First-principles data

crystal, space group, system, theory, calculated lowest direct bandgap [eV]
Pb4SeTe3, R-3m, "ε_[11-20] = +1.5%, uniaxial", rev-vdW-DF2, 0.757
SnGeSi2O8, Pm, -, r2SCAN, 3.031
lead bismuth tin oxide (PbBi2SnO6), R3, biaxially strained by +1% in the (10-10) plane, LDA, 2.270
In2AlSb3, P3m1, -, r2SCAN+D3(BJ), 0.711